Simulation summary

r2SCAN+rVV10 on rescaled rev-vdW-DF2 geometries predicts that outward migration of hydrogen at Ru(10-11) (the most weakly bound atom of an adsorbed layer of 10.6 H atoms/nm² (7 per cell), with the others left on the surface, from its most stable site 2.15 to 4.3 Å deep to that up to 2.15 Å deep) (remark: not checked against measurements) has an overall energy barrier without zero-point correction of 0.85 eV.
BEEF-vdW on rescaled rev-vdW-DF2 geometries predicts that outward diffusion of N at the Rh(100) surface (the most weakly bound atom of an adsorbed layer of 5.2 N atoms/nm² (3 per cell), with the others left on the surface, from its most stable site up to 2.15 Å deep to that on the surface) (remark: not checked against measurements) has an overall energy barrier without zero-point correction of 0.14 eV.